First-principles data

At the PBEsol level, tetragonal Sc4NiCu3(110) in #123 (6.7 Å film) shows a density of states N(E) averaged over approximately EF ± 0.2 eV of 0.899 states/eV per atom. According to HSE06, neutral O in an interstitial position (O_i) in trigonal Zn3Se2Te in #156 (48-atom cell) has a computed widest band gap in the vicinity of the Fermi level of 1.588 eV and a computed ε(lowest unoccupied) − ε(highest occupied) of 1.588 eV. At the HSE06 level, Rb on the Cs site (Rb_Cs) in monoclinic CsPbAs in #8 (1 in 12) (remark: doubtful: it includes the strain energy of another functional's geometry) shows a substitution energy E_sub of 0.05 eV. At the PBEsol level, BaFe2P2O8 in R-3 shows an average volume per atom of 12.1 Å³ per atom.